DFT results

Sc$_{3}$MnPb$_{2}$ (P-3m1)
functional: PBEsol+SOC
remark: doubtful: the cell and its end members may not have kept one structure
ΔE$_{mix}$ vs. P63/mmc Sc$_{2}$Pb and P63/mmc Mn$_{2}$Pb: -46.33 meV/atom